Simulation summary

Crystal, Space group, Case, Theory, Remark, Result
Sc5CoAg4, "P4/mmm, #123", "(110) slab, 4.6 Å film", r²SCAN+rVV10, -, work function φ 3.57 eV
WCl2Br2, Immm, "neutral Br vacancy (site 1 of 2), 30-atom cell", B3LYP, doubtful, calculated largest energy gap near the Fermi level 0.897 eV; total spin moment ms of the cell 0.250 μ_B; maximum site-projected spin moment 0.037 μ_B